We ran r2SCAN on PdRhIrS4 (Imma) and found that its average Bader volume of Pd is 20.1 Å^3, its average Bader volume of Rh is 13.9 Å^3, its average Bader volume of Ir is 15.3 Å^3 and its average Bader volume of S is 18.2 Å^3.
We ran r²SCAN+rVV10 on C26H38N4O8P2 (P-1) and found that its electron effective mass mn* (density of states) is 6.0 m0, its NC (300 K) is 3.7e+20 per cm³, its energy difference between the first and second conduction bands is 0.02 eV, its hole mass is 15 m0, its effective hole mass for density of states calculations is 9.3 m0 and its effective DOS Nv (T = 300 K) is 7.2e+20 per cm³.
We ran r2SCAN on Ta4Fe2N (Fd-3m) and found that its per-atom electron population of the occupied Ta(5d) states is 3.9, its band center ε_5d − EF of occupied Ta states is -2.55 eV, its per-atom electron population of the occupied Fe(3d) states is 6.7, its band center ε_3d − EF of occupied Fe states is -2.51 eV, its per-atom electron population of the occupied N(2p) states is 4.1 and its band center ε_2p − EF of occupied N states is -6.33 eV.
We ran r2SCAN on Ba2Sr3Ge3Si4 (P-62m) and found that its per-atom electron population of the occupied Ba(5p) states is 6.0, its band center ε_5p − EF of occupied Ba states is -13.88 eV, its per-atom electron population of the occupied Ge(4s) states is 1.6, its band center ε_4s − EF of occupied Ge states is -8.33 eV, its per-atom electron population of the occupied Ge(4p) states is 3.5 and its band center ε_4p − EF of occupied Ge states is -2.27 eV.